formula	symmetry	theory	result	observed
P	P-3m1	r2SCAN+rVV10 shifted to the HSE06 gap	real part of the refractive index at 589 nm with the electric field perpendicular to c 3.54; n (E ∥ c, λ = 589 nm) 2.74	P (phase not stated): refractive index 3.2 (at 589 nm, along c, uniaxial form, second listing); P (tetragonal red (red P-IV)): refractive index 2.72 (single crystal, in the basal plane)
tetragonal Ni2 Rh1 Sb1	#123	r2SCAN	antimony 5p occupation number per atom 3.3; occupied Sb 5p band center relative to the Fermi level -5.37 eV	-